DFT results

r2SCAN gives an SnS-type monolayer of PbSnSe2 (Sn and Se above, Pb and Se below) (relaxed from a polar start) (remark: not checked against measurements) an effective charge of a metal atom over its polar displacement of 4.8 e.